Calculated properties

Compound & Space group & Functional & Electronic part of the relative permittivity (ε_el) \\
\hline
tetragonal PdSi5P4 & I-4 & r2SCAN & 15.98 \\